Computed values

| compound | space group | case | functional | remark | result |
|---|---|---|---|---|---|
| wurtzite GaN | P63mc | Ni on Ga's site, net spin 3 μB at charge 0 and 2 μB at charge -1 | DD-r2SCAN | such values missed their lab check | full width at half maximum of the emission band at 0 K for electron capture at charge 0 0.46 eV; emission bandwidth at 0 K for hole capture by a center of charge -1 0.44 eV |
| monoclinic HfO$_{2}$ | #14 | Ag$_\text{Hf}$, net spin 1 μB at charge -2 and 0 μB at charge -3 | DD-r2SCAN | such values missed their lab check | full width at half maximum of the emission band at 0 K for electron capture at charge -2 0.49 eV |